AlN, vacancy-S pair (VAl–SN), charge -1, spin 1/2, about C1 symmetry, nucleus: Al with 4 N at 1.87 to 1.89 Å, 1.87 Å from the atom with the most spin; PBEsol on HSE06 geometries; e²qQ/h of ²⁷Al: 2.92 MHz; N↑ − N↓ in the atom's Voronoi cell: 0.001 electrons
alpha-Al2O3 [R-3c], Ca on Al's site next to Zr on Al's site, charge -1, spin 1/2, about C3 symmetry, nucleus: Al with 6 O at 1.81 to 2.00 Å, 2.89 Å from the atom with the most spin, mean of 3 alike; HSE06 hybrid DFT; e²qQ/h of ²⁷Al: 4.65 MHz; asymmetry parameter η: 0.81; N↑ − N↓ in the atom's Voronoi cell: 0.002 electrons; l = 0 projected spin population in the atom's PAW sphere: 0.001 electrons; integrated d spin density inside the atomic PAW sphere: 0.001 electrons